formula  symmetry  method  result
As2 Nb1 Si2 Ti1  P4mm  r²SCAN  unscreened plasma frequency 3.49 eV; r.m.s. Fermi speed 4.86 ×10⁵ m/s; ρ·λ 20.6 ×10⁻¹⁶ Ω m²; lowest Drude plasma frequency 2.10 eV; plasma frequency along the direction where it is highest 4.01 eV; best-axis ρλ 15.9 ×10⁻¹⁶ Ω m²
As2 La6 Sn1 Te3  C2/m  r²SCAN+rVV10  unscreened plasma frequency 3.16 eV; r.m.s. Fermi speed 5.76 ×10⁵ m/s; ρ·λ 29.3 ×10⁻¹⁶ Ω m²; lowest Drude plasma frequency 2.93 eV; plasma frequency along the direction where it is highest 3.28 eV; best-axis ρλ 27.0 ×10⁻¹⁶ Ω m²
Y7 Zn3  Amm2  r²SCAN  unscreened plasma frequency 1.94 eV; r.m.s. Fermi speed 1.91 ×10⁵ m/s; ρ·λ 29.1 ×10⁻¹⁶ Ω m²; lowest Drude plasma frequency 1.11 eV; plasma frequency along the direction where it is highest 2.45 eV; best-axis ρλ 21.1 ×10⁻¹⁶ Ω m²
Fe4 Ni1 Pt1  Pmmm  r²SCAN  unscreened plasma frequency 6.07 eV; r.m.s. Fermi speed 5.57 ×10⁵ m/s; ρ·λ 10.1 ×10⁻¹⁶ Ω m²; lowest Drude plasma frequency 5.67 eV; plasma frequency along the direction where it is highest 6.37 eV; best-axis ρλ 8.34 ×10⁻¹⁶ Ω m²
Be3 Lu1 Ni2  P6/mmm  r²SCAN  unscreened plasma frequency 5.80 eV; r.m.s. Fermi speed 5.80 ×10⁵ m/s; ρ·λ 9.33 ×10⁻¹⁶ Ω m²; lowest Drude plasma frequency 5.14 eV; plasma frequency along the direction where it is highest 6.95 eV; best-axis ρλ 6.82 ×10⁻¹⁶ Ω m²
VCoRh2  P4/mmm  r²SCAN  unscreened plasma frequency 4.96 eV; r.m.s. Fermi speed 4.50 ×10⁵ m/s; ρ·λ 10.1 ×10⁻¹⁶ Ω m²; lowest Drude plasma frequency 4.45 eV; plasma frequency along the direction where it is highest 5.20 eV; best-axis ρλ 9.20 ×10⁻¹⁶ Ω m²
Sc4Rh2AuIn  R-3m  r²SCAN  unscreened plasma frequency 4.89 eV; r.m.s. Fermi speed 5.13 ×10⁵ m/s; ρ·λ 11.1 ×10⁻¹⁶ Ω m²; lowest Drude plasma frequency 4.56 eV; plasma frequency along the direction where it is highest 5.04 eV; best-axis ρλ 10.4 ×10⁻¹⁶ Ω m²
Cd4 Li1 Rh3  I4/mmm  r²SCAN  unscreened plasma frequency 4.80 eV; r.m.s. Fermi speed 6.51 ×10⁵ m/s; ρ·λ 14.8 ×10⁻¹⁶ Ω m²; lowest Drude plasma frequency 4.45 eV; plasma frequency along the direction where it is highest 4.96 eV; best-axis ρλ 13.8 ×10⁻¹⁶ Ω m²
Al2 Co1 Fe1 Pt2 Ti2  P-4m2  r²SCAN  unscreened plasma frequency 3.05 eV; r.m.s. Fermi speed 3.68 ×10⁵ m/s; ρ·λ 20.3 ×10⁻¹⁶ Ω m²; lowest Drude plasma frequency 3.03 eV; plasma frequency along the direction where it is highest 3.10 eV; best-axis ρλ 19.0 ×10⁻¹⁶ Ω m²
Zr2Nb  C2/m  r²SCAN  unscreened plasma frequency 4.00 eV; r.m.s. Fermi speed 3.22 ×10⁵ m/s; ρ·λ 10.9 ×10⁻¹⁶ Ω m²; lowest Drude plasma frequency 3.59 eV; plasma frequency along the direction where it is highest 4.40 eV; best-axis ρλ 9.09 ×10⁻¹⁶ Ω m²
Ir1 S6 Ti2  C2/m  r²SCAN+rVV10  unscreened plasma frequency 1.85 eV; r.m.s. Fermi speed 3.14 ×10⁵ m/s; ρ·λ 48.9 ×10⁻¹⁶ Ω m²; lowest Drude plasma frequency 0.25 eV; plasma frequency along the direction where it is highest 3.12 eV; best-axis ρλ 17.5 ×10⁻¹⁶ Ω m²
Mo1 Se6 Ta2  C2/m  r²SCAN+rVV10  unscreened plasma frequency 1.68 eV; r.m.s. Fermi speed 2.93 ×10⁵ m/s; ρ·λ 56.0 ×10⁻¹⁶ Ω m²; lowest Drude plasma frequency 0.90 eV; plasma frequency along the direction where it is highest 2.46 eV; best-axis ρλ 29.2 ×10⁻¹⁶ Ω m²
Au6 Ca2 Zn3  R-3c  r²SCAN  unscreened plasma frequency 4.50 eV; r.m.s. Fermi speed 6.84 ×10⁵ m/s; ρ·λ 17.7 ×10⁻¹⁶ Ω m²; lowest Drude plasma frequency 4.21 eV; plasma frequency along the direction where it is highest 5.04 eV; best-axis ρλ 14.8 ×10⁻¹⁶ Ω m²
Ca1 Cu1 Sb1  P63/mmc  r²SCAN  unscreened plasma frequency 0.39 eV; r.m.s. Fermi speed 2.75 ×10⁵ m/s; lowest Drude plasma frequency 0.23 eV; plasma frequency along the direction where it is highest 0.44 eV; best-axis ρλ 896 ×10⁻¹⁶ Ω m²
Al1 Mo4  I4/m  r²SCAN  unscreened plasma frequency 3.98 eV; r.m.s. Fermi speed 4.16 ×10⁵ m/s; ρ·λ 13.9 ×10⁻¹⁶ Ω m²; lowest Drude plasma frequency 3.89 eV; plasma frequency along the direction where it is highest 4.16 eV; best-axis ρλ 13.6 ×10⁻¹⁶ Ω m²
Co1 Ti2 Zr1  P4/mmm  r²SCAN  unscreened plasma frequency 4.18 eV; r.m.s. Fermi speed 3.54 ×10⁵ m/s; ρ·λ 10.4 ×10⁻¹⁶ Ω m²; lowest Drude plasma frequency 3.63 eV; plasma frequency along the direction where it is highest 4.43 eV; best-axis ρλ 9.55 ×10⁻¹⁶ Ω m²
B2 Hf1 Ir5 Sc2  P4/mbm  r²SCAN  unscreened plasma frequency 3.63 eV; r.m.s. Fermi speed 6.05 ×10⁵ m/s; ρ·λ 23.7 ×10⁻¹⁶ Ω m²; lowest Drude plasma frequency 0.92 eV; plasma frequency along the direction where it is highest 6.15 eV; best-axis ρλ 8.40 ×10⁻¹⁶ Ω m²
ordered Ba0.5Ca0.5LaTe2  P2/m  r²SCAN+rVV10  unscreened plasma frequency 3.36 eV; r.m.s. Fermi speed 5.51 ×10⁵ m/s; ρ·λ 25.1 ×10⁻¹⁶ Ω m²; lowest Drude plasma frequency 3.05 eV; plasma frequency along the direction where it is highest 3.54 eV; best-axis ρλ 22.8 ×10⁻¹⁶ Ω m²
ZrNb5C5  C2/m  r²SCAN  unscreened plasma frequency 3.49 eV; r.m.s. Fermi speed 4.22 ×10⁵ m/s; ρ·λ 18.6 ×10⁻¹⁶ Ω m²; lowest Drude plasma frequency 2.95 eV; plasma frequency along the direction where it is highest 3.82 eV; best-axis ρλ 16.3 ×10⁻¹⁶ Ω m²
C4 Sc3 Zn1  Immm  r²SCAN  unscreened plasma frequency 2.90 eV; r.m.s. Fermi speed 4.05 ×10⁵ m/s; ρ·λ 26.2 ×10⁻¹⁶ Ω m²; lowest Drude plasma frequency 2.66 eV; plasma frequency along the direction where it is highest 3.25 eV; best-axis ρλ 23.4 ×10⁻¹⁶ Ω m²
Sc2HfGe2  P4/mbm  r²SCAN  unscreened plasma frequency 2.79 eV; r.m.s. Fermi speed 2.67 ×10⁵ m/s; ρ·λ 18.1 ×10⁻¹⁶ Ω m²; lowest Drude plasma frequency 2.43 eV; plasma frequency along the direction where it is highest 2.95 eV; best-axis ρλ 16.9 ×10⁻¹⁶ Ω m²
Np3 Pa1 Rb4 S8  R-3m  r²SCAN+rVV10  unscreened plasma frequency 0.83 eV; r.m.s. Fermi speed 1.68 ×10⁵ m/s; ρ·λ 128 ×10⁻¹⁶ Ω m²; lowest Drude plasma frequency 0.81 eV; plasma frequency along the direction where it is highest 0.88 eV; best-axis ρλ 124 ×10⁻¹⁶ Ω m²
Ge3 Pr1 Rh1  I4mm  r²SCAN  unscreened plasma frequency 4.03 eV; r.m.s. Fermi speed 6.39 ×10⁵ m/s; ρ·λ 20.2 ×10⁻¹⁶ Ω m²; lowest Drude plasma frequency 4.00 eV; plasma frequency along the direction where it is highest 4.05 eV; best-axis ρλ 18.9 ×10⁻¹⁶ Ω m²
Al2 Ge1 Zr1  I4/mmm  r²SCAN  unscreened plasma frequency 4.53 eV; r.m.s. Fermi speed 5.86 ×10⁵ m/s; ρ·λ 14.7 ×10⁻¹⁶ Ω m²; lowest Drude plasma frequency 4.16 eV; plasma frequency along the direction where it is highest 5.18 eV; best-axis ρλ 12.1 ×10⁻¹⁶ Ω m²